DFT results

revTPSS run on rutile ruthenium(IV) oxide, +3.6% shear strain between [110] and [001] finished: computed band gap = 0.00 eV [experiment: unstrained RuO2 (rutile, P42/mnm): band gap = 0 eV (metallic, no gap)]
DD-r2SCANH run on CsAgC2 [P42/mmc] finished: computed band gap = 4.78 eV
r2SCAN+D3(BJ) run on rhombohedral Cd3ZnSe4 [No. 160], at 4 GPa finished: computed band gap = 1.21 eV
WC run on tetragonal Ca4PBiO [No. 107] finished: computed band gap = 1.05 eV